Calculated properties

DFT-LDA predicts that a (1 0 0)-oriented surface of tetragonal RbCaSb (rubidium calcium antimonide) (P4/nmm, no. 129) (13.3 Å film) (remark: doubtful: it includes the strain energy of another functional's geometry) has a surface energy of 0.5 J/m2.
vdW-DF-C09 predicts that a (0 0 1)-oriented surface of orthorhombic perovskite CaCrO3 (10.5 Å film) (remark: not the ground state; doubtful: it includes the strain energy of another functional's geometry) has a surface energy of 1.4 J/m2.
HSE gives a (1 1 0)-oriented surface of tetragonal intermetallic Mg4Rh5Zn (P4/mmm, no. 123) (8.7 Å film) (remark: doubtful: it includes the strain energy of another functional's geometry) a surface energy of 1.7 J/m2.
r2SCAN+SOC gives a (1 0 0)-oriented surface of tetragonal intermetallic TaNbPd (P4/nmm, no. 129) (6.5 Å film) a surface energy of 2.7 J/m2.
TM predicts that a (1 1 0)-oriented surface of orthorhombic In1 La1 Po2 (Amm2, no. 38) (9.7 Å film) (remark: doubtful: it includes the strain energy of another functional's geometry) has a surface energy of 0.5 J/m2.
r2SCAN+rVV10 gives the (311) surface of fluorite-type PtSn2 (Fm-3m) (3.9 Å film) a surface energy of 1.1 J/m2.
r²SCAN gives a (0 0 1)-oriented surface of tetragonal intermetallic PtCu (I4_1/amd, no. 141) (15.2 Å film) a surface energy of 2.0 J/m2.
GGA-PBEsol predicts that the (010) surface of Tl2HgSe2 (Pbam) (22.8 Å film) has a surface energy of 0.3 J/m2.
DFT-LDA predicts that a (0 0 1)-oriented surface of pyrite-type GeN2 (9.4 Å film) (remark: doubtful: it includes the strain energy of another functional's geometry) has a surface energy of 2.1 J/m2.
HSEsol gives a (1 1 0)-oriented surface of monoclinic intermetallic Ag3Al7 (C2/m, no. 12) (11.5 Å film) (remark: doubtful: it includes the strain energy of another functional's geometry) a surface energy of 1.0 J/m2.
r²SCAN predicts that a (0 1 0)-oriented surface of monoclinic YNbO4 (yttrium niobium oxide) (P2/c, no. 13) (16.2 Å film) has a surface energy of 1.4 J/m2.
GGA-PBEsol gives the (100) surface of Co2PtSi2 (P4/mbm) (6.6 Å film) a surface energy of 2.2 J/m2.